gas-phase dissociative electron attachment e⁻ + n-C3F7OCF=CF2 → CF2OCFCF2 + C2F5⁻, parent molecule: perfluoro(propyl vinyl ether) | PBE0-D3(BJ)//ωB97X-D3(BJ) (remark: not checked against measurements) | thermodynamic energy threshold E$_{thr}$ at 0 K 1.97 eV
magnesium aluminum oxide spinel (Fd$\bar{3}$m), Ba$_{Mg}$ center, under the most favourable growth conditions for the dopant, Δμ_Ba = -5.34 eV and Δμ_Mg = -4.85 eV relative to the elemental phases | r²SCAN with HSE06 band edges (remark: not converged with the cell's size; not checked against measurements) | defect formation energy of the +2 charge state for E$_F$ at the valence band edge 3.13 eV | defect formation energy of the 0 charge state for E$_F$ at the valence band edge 4.61 eV | E$_{form}$ (E$_F$ at midgap) 4.61 eV
the aqueous cleavage of the Ga-As bond of GaCl2(H2O)-AsH2 (a cluster model of GaAs) by water, 3 further explicit waters, in pure water, hydrolysis | PBE0-D3(BJ)/SMD//B3LYP-D4 (remark: this method missed its lab check; the change with temperature is unreliable; the metal has fewer neighbors than in many solids, so may react far more easily than its film; the metal may hold too few waters; ωB97M-V's barriers on metals are below measured ones) | log10 of the Eyring rate constant per bond (s⁻¹) in pure water at 80 °C 3.8 | log10 of the Eyring rate constant per bond (s⁻¹) in pure water at 160 °C 4.3
gaseous NiOBr, name: bromooxonickel | ωB97M-V without VV10//ωB97X-D3(BJ) (remark: not checked against measurements) | average static electronic dipole polarizability 8.06 Å3
AlCl3/α-MoO3(010) (clean surface), adsorbed without dissociation, 0.77/nm² | HSE06-D3//r²SCAN+rVV10 (remark: not checked against measurements) | E$_{ad}$ referenced to 0.5 Al$_2$Cl$_6$ -0.38 eV
the reaction MoOCl4* + SiCl3* → MoOCl3* + SiCl4* on Si-terminated Mo3Si(110) | harmonic transition-state theory on rev-vdW-DF2 (remark: this method missed its lab check on barriers) | 200 °C forward rate constant per site at unit coverages, log10(k/s⁻¹) 4.8 | 300 °C forward rate constant per site at unit coverages, log10(k/s⁻¹) 6.2 | 400 °C forward rate constant per site at unit coverages, log10(k/s⁻¹) 7.1 | log10 of the site-normalized backward rate constant in s⁻¹ at unit coverages, 300 °C 12.5
the gas-phase ligand exchange WOF4 + Al(CH3)3 → WO(CH3)F3 + Al(CH3)2F | ωB97X-D3(BJ) | change in entropy from reactants to products at 298 K and 1 bar 17.3 J/(mol K) | zero-point vibrational energy contribution to the heat of reaction 3.0 kJ/mol
ZnTe (zinc telluride) (F$\bar{4}$3m), intrinsic SF on (111), in-plane biaxial strain of +2% (positive = tensile), periodic array with 49 Å spacing | HSE06 on r²SCAN geometries (remark: not checked against measurements) | calculated energy gap E$_g$ of the pristine crystal (no fault) 1.962 eV